First-principles data

Q: What does CCSD(T)//ωB97X-D3(BJ) give for the gas-phase dissociative ionization e⁻ + Ni(CO)(N2) → Ni(N2) + CO⁺ + 2 e⁻ (remark: not checked against measurements; some of this molecule's thresholds have a large triples correction)?
A: The thermochemical threshold energy at 0 K is 16.24 eV.

Task: estimate the r²SCAN-D4//ωB97X-D3(BJ) result for the gas-phase DI process e⁻ + Al(GeH3)Cl2 → 2e⁻ + AlCl2⁺ + GeH3 (remark: not checked against measurements).
Answer: thermochemical threshold energy at 0 K 10.73 eV

Q: What does PBE0-D3(BJ)//ωB97X-D3(BJ) give for the gas-phase electron–IrI(CO) collision process yielding the Ir(CO)⁺ fragment ion, a neutral I atom and 2 free electrons (remark: not checked against measurements; a ground state's spin is unsure)?
A: The thermochemical threshold energy at 0 K is 11.01 eV.

Q: What does r²SCAN-D4//ωB97X-D3(BJ) give for the gas-phase dissociative electron attachment e⁻ + AcOnBu → CH3C(O)OCH2 + nPr⁻ (parent molecule: butyl acetate) (remark: not checked against measurements; a structure keeps a stray imaginary mode)?
A: The thermochemical threshold energy at 0 K is 3.56 eV.

Task: estimate the PBE0-D3(BJ)//ωB97X-D3(BJ) result for the gas-phase dissociative ionization e⁻ + Ta(O)H(OiPr)2 → TaH(OiPr)2 + O⁺ + 2 e⁻ (remark: not checked against measurements; a ground state's spin is unsure).
Answer: thermochemical threshold energy at 0 K 22.06 eV

Q: What does PBE0-D3(BJ)//ωB97X-D3(BJ) give for the gas-phase DEA channel CH3CF2CH3 + e⁻ → CH3CF2⁻ + CH3 (parent molecule: 2,2-difluoropropane) (remark: not checked against measurements)?
A: The thermochemical threshold energy at 0 K is 3.43 eV.

Q: What does r²SCAN-D4//ωB97X-D3(BJ) give for the gas-phase dissociative electron attachment e⁻ + RuF3Cl → RuF3 + Cl⁻ (remark: not checked against measurements; a ground state's spin is unsure)?
A: The thermochemical threshold energy at 0 K is -0.65 eV.

Q: What does B2GP-PLYP-D3(BJ)//ωB97X-D3(BJ) give for the gas-phase electron–SbO2Cl collision process yielding the SbOCl⁺ fragment ion, a neutral O atom and 2 free electrons (remark: not checked against measurements)?
A: The thermochemical threshold energy at 0 K is 12.27 eV.

Task: estimate the r²SCAN-D4//ωB97X-D3(BJ) result for the gas-phase dissociative ionization e⁻ + NEt3 → NEt2 + C2H5⁺ + 2 e⁻ (parent molecule: triethylamine).
Answer: thermochemical threshold energy at 0 K 10.99 eV

Q: What does CCSD(T)//ωB97X-D3(BJ) give for the gas-phase electron collision with CF3CF=CH2 that yields a singly charged atomic hydrogen cation, neutral CF3CFCH and 2 free electrons (parent molecule: 2,3,3,3-tetrafluoropropene)?
A: The thermochemical threshold energy at 0 K is 18.53 eV.

Task: estimate the PBE0-D3(BJ)//ωB97X-D3(BJ) result for the reaction SnCl2(NH3)(g) + e⁻ → SnCl(NH3)⁺(g) + Cl⁻(g) + e⁻ (remark: not checked against measurements).
Answer: thermochemical threshold energy at 0 K 6.78 eV

Task: estimate the CCSD(T)//ωB97X-D3(BJ) result for the reaction IrHCl2(g) + e⁻ → IrCl2⁺(g) + H⁻(g) + e⁻ (remark: not checked against measurements).
Answer: thermochemical threshold energy at 0 K 12.00 eV

Q: What does B2GP-PLYP-D3(BJ)//ωB97X-D3(BJ) give for the gas-phase dissociative ionization e⁻ + MoO(NMe2) → Mo(NMe2) + O⁺ + 2 e⁻ (remark: not checked against measurements)?
A: The thermochemical threshold energy at 0 K is 20.55 eV.

Task: estimate the r²SCAN-D4//ωB97X-D3(BJ) result for the electron-attachment-induced fragmentation of vapor-phase GeH3 into GeH2⁻ and neutral H (remark: not checked against measurements).
Answer: thermochemical threshold energy at 0 K 1.31 eV

Task: estimate the PBE0-D3(BJ)//ωB97X-D3(BJ) result for the ionizing collision of an electron with a free AlClBr molecule producing AlCl + Br⁺ + 2e (remark: not checked against measurements).
Answer: thermochemical threshold energy at 0 K 14.22 eV

Q: What does ωB97M-V//ωB97X-D3(BJ) give for the gas-phase dissociative electron attachment e⁻ + MoCp2Me → MoCp2 + CH3⁻ (remark: not checked against measurements)?
A: The thermochemical threshold energy at 0 K is 1.74 eV.

Task: estimate the PBE0-D3(BJ)//ωB97X-D3(BJ) result for the gas-phase DEA pathway from WCl4(NH2) to the fragment anion NH2⁻ and its neutral counterpart WCl4 (remark: not checked against measurements).
Answer: thermochemical threshold energy at 0 K 2.55 eV

Task: estimate the ωB97M-V//ωB97X-D3(BJ) result for the gas-phase DEA channel Mo(C4H6)(CO)4 + e⁻ → Mo(C4H6)(CO)3⁻ + CO (ligand: butadiene) (remark: not checked against measurements).
Answer: thermochemical threshold energy at 0 K -0.33 eV

Task: estimate the r²SCAN-D4//ωB97X-D3(BJ) result for the gas-phase DEA reaction SnH2Cl2 + e⁻ → SnH2Cl + Cl⁻ (remark: not checked against measurements).
Answer: thermochemical threshold energy at 0 K 0.27 eV

Task: estimate the ωB97M-V//ωB97X-D3(BJ) result for the gas-phase dissociative electron attachment e⁻ + CoMe(CO)2 → Co(CO)2 + CH3⁻ (remark: not checked against measurements; the double hybrid and the other functionals disagree).
Answer: thermochemical threshold energy at 0 K 1.91 eV

Task: estimate the r²SCAN-D4//ωB97X-D3(BJ) result for the gas-phase dissociative ionization e⁻ + Hf(tBu)(OMe)3 → Hf(OMe)3 + tBu⁺ + 2 e⁻ (remark: not checked against measurements).
Answer: thermochemical threshold energy at 0 K 9.39 eV

Q: What does B2GP-PLYP-D3(BJ)//ωB97X-D3(BJ) give for the gas-phase dissociative electron attachment e⁻ + GeH3(NHMe) → GeH3⁻ + NHMe (remark: not checked against measurements)?
A: The thermochemical threshold energy at 0 K is 1.76 eV.

Q: What does r²SCAN-D4//ωB97X-D3(BJ) give for the electron-attachment-induced fragmentation of vapor-phase BH2I into BHI⁻ and neutral H (remark: not checked against measurements)?
A: The thermochemical threshold energy at 0 K is 3.27 eV.

Task: estimate the PBE0-D3(BJ)//ωB97X-D3(BJ) result for the gas-phase ion-pair process e + FNO2 → FNO⁺ + O⁻ + e with the cation as an ion–neutral complex (remark: not checked against measurements).
Answer: thermochemical threshold energy at 0 K 13.80 eV

Task: estimate the r²SCAN-D4//ωB97X-D3(BJ) result for the gas-phase dissociative ionization e⁻ + GaF3(py) → GaF3⁺ + pyridine + 2 e⁻ (py: pyridine) (remark: not checked against measurements).
Answer: thermochemical threshold energy at 0 K 15.25 eV

Q: What does r²SCAN-D4//ωB97X-D3(BJ) give for the P⁺ + O⁻ ion-pair channel in gas-phase electron–PO collisions (remark: not checked against measurements)?
A: The thermochemical threshold energy at 0 K is 15.21 eV.

Task: estimate the CCSD(T)//ωB97X-D3(BJ) result for the gas-phase DEA reaction PFBr + e⁻ → PBr + F⁻ (remark: not checked against measurements).
Answer: thermochemical threshold energy at 0 K 1.38 eV

Task: estimate the r²SCAN-D4//ωB97X-D3(BJ) result for the gas-phase dissociative electron attachment e⁻ + RhCp(C2Me2)(CO) → Rh(C2Me2)(CO)⁻ + Cp (C2Me2: 2-butyne) (remark: not checked against measurements).
Answer: thermochemical threshold energy at 0 K 1.68 eV

Task: estimate the r²SCAN-D4//ωB97X-D3(BJ) result for the gas-phase dissociative electron attachment e⁻ + nacnac → CH3NCCHC(CH3)NCH3 + CH3⁻ (parent molecule: the neutral radical of the N,N'-dimethyl-2,4-pentanediiminato ligand) (remark: not checked against measurements).
Answer: thermochemical threshold energy at 0 K 1.75 eV

Q: What does r²SCAN-D4//ωB97X-D3(BJ) give for the gas-phase ion-pair formation e⁻ + Ru(NH2)3 → Ru(NH2)2⁺ + NH2⁻ + e⁻ (remark: not checked against measurements)?
A: The thermochemical threshold energy at 0 K is 10.02 eV.

Q: What does B2GP-PLYP-D3(BJ)//ωB97X-D3(BJ) give for the gas-phase electron–SiH2Cl collision process yielding the SiH2⁺ fragment ion, a neutral Cl atom and 2 free electrons (remark: not checked against measurements)?
A: The thermochemical threshold energy at 0 K is 12.62 eV.

Task: estimate the PBE0-D3(BJ)//ωB97X-D3(BJ) result for the gas-phase dissociative ionization e⁻ + NiCl2(thf) → NiCl2 + THF⁺ + 2 e⁻ (thf: tetrahydrofuran) (remark: not checked against measurements).
Answer: thermochemical threshold energy at 0 K 10.05 eV